Simulation summary

| formula | symmetry | case | functional | remark | formation enthalpy [eV] |
|---|---|---|---|---|---|
| TaFe2Al | P4/mmm, tetragonal | neutral Al-site vacancy (V_{Al}), 32-atom supercell, referenced to the pure elements | HSE06 hybrid DFT | doubtful: it includes the strain energy of another functional's geometry | 6.19 |